Simulation summary

[PBEsol ΔSCF on r2SCAN+rVV10 geometries] clean (101̄0) surface of wurtzite ZnO, surface Zn atom (bonded to 3 O, and to I of the adsorbate; level with the adsorbate-free surface's top heavy atom) beside reacted SiH2I2 (split into H2ISi (on O and Zn) and I (on Zn)), surface concentration Γ = 0.75 nm⁻² (remark: its lab check passed, but had no case like this; other products may be lower): Zn 2p3/2 binding energy shift relative to the substrate peak = 0.33 eV